Computed values

ordered Sn3P0.5As1.5 in R-3m, no. 166 (at 2 GPa) was studied in LDA (VWN), where its theoretical band gap equals 0.00 eV.

Within PBEsol, GdGa3O6 in Cm, no. 8 is found to have a V/N of 12.1 Å3/atom.